{"formula": "rutile-type ZrO2", "sg": "P42/mnm", "case": "(100) surface, 9.8 Å film", "xc": "DFT (PBE)", "ionization energy [eV]": 7.54}
{"formula": "CoNiGeSi", "sg": "P21/m", "xc": "MACE-MPA-0 (machine-learned potential)", "heat of formation [eV/atom]": -0.39}
{"formula": "B2NP(11-20)", "sg": "#160", "case": "8.7 Å film", "xc": "DFT (PBE)", "E_surf [J/m^2]": 0.38}
{"formula": "In4Te2SeS", "sg": "#8", "case": "2D form, 1 layer", "xc": "r²SCAN+D3(BJ)", "average nearest-neighbor distance [Å]": 2.699, "height difference Δz between the highest and lowest atoms [Å]": 5.474, "length of lattice vector a [Å]": 4.130, "unit-cell edge length b [Å]": 7.149}
{"formula": "In5Al2GaTe8", "sg": "#5", "xc": "DFT (PBEsol)", "remark": "doubtful: the cell and its end members may not have kept one structure", "E_mix (ref. In5Ga3Te8 and In5Al3Te8, both C2) [meV atom⁻¹]": -30.09}
{"formula": "LaPt2Si", "sg": "R-3m", "case": "neutral Si vacancy, 32-atom cell", "xc": "DFT (PBEsol)", "average outward displacement of the defect's nearest neighbors [Å]": 0.003, "largest host-atom relaxation distance [Å]": 0.119}
{"formula": "MnWSi2", "sg": "Amm2", "case": "(010) surface, 6.0 Å film", "xc": "PET-OMat-S (machine-learned potential)", "E_surf [J/m^2]": 2.21}
{"formula": "CuPt-type In0.5Ga0.5P", "xc": "PET-OMat-S (machine-learned potential)", "V/N [Å³ per atom]": 23.6}
{"formula": "Hf3TiN4", "sg": "R-3m", "case": "C substituting for N (next to 6 Hf), 25% C", "xc": "DFT (PBE)", "length of lattice vector a [Å]": 3.199, "c-axis length [Å]": 31.02, "average bond length at the dopant site (6 nearest neighbors) [Å]": 2.271, "ΔV/V (per-atom volumes) [%]": 1.996}
{"formula": "NbO2(001)", "sg": "#12", "case": "12.6 Å film", "xc": "DFT (PBEsol)", "E_surf [J/m^2]": 0.94}
{"formula": "HfMoCN", "sg": "P3m1", "case": "Sn substituting for Mo, 25% Sn", "xc": "DFT-LDA", "average DOS within approximately ±0.4 eV of the Fermi level [states/eV per atom]": 0.405}
{"formula": "ordered W0.5Mo0.5S2", "sg": "#59", "case": "2D form, 2 layers", "xc": "r²SCAN+D3(BJ)", "ionization energy [eV]": 5.57}
{"formula": "Ta4Zn5", "sg": "#139", "case": "neutral v_Zn (14-fold site), 27-atom cell, Ta-rich", "xc": "PET-OMat-S (machine-learned potential)", "formation energy E_f [eV]": 1.55}
{"formula": "ScGa2Al3N6", "sg": "Cm", "case": "neutral Sc-on-Ga antisite (site 1 of 2), 36-atom cell, from the pure elements", "xc": "DFT-LDA", "remark": "doubtful: it includes the strain energy of another functional's geometry", "formation energy E_f [eV]": -2.30}
{"formula": "MoSTe", "case": "neutral v_Te in a sheet, 36-atom cell", "xc": "DFT (PBE)", "calculated largest gap near EF [eV]": 0.618, "calculated energy gap between occupied and unoccupied states [eV]": 0.618}
{"formula": "Pb", "case": "slab cut parallel to the (0001) plane, about 15 Å thick, with Sn for the outermost Pb", "xc": "DFT (PBE)", "average DOS within approximately ±0.2 eV of the Fermi level [states/eV per atom]": 0.645}